Calculations on Ni diffusion along the Σ5 (210)[001] symmetric tilt grain boundary in fcc Cu with DFT-r2SCAN (remark: this method missed its lab check) yield an Em of the substitutional Ni–Cu vacancy pair along [12̄0] of 0.52 eV, a diffusion barrier of the Ni interstitial or interstitialcy along [001] of 0.68 eV and a diffusion barrier of the Ni interstitial or interstitialcy along [12̄0] of 0.97 eV.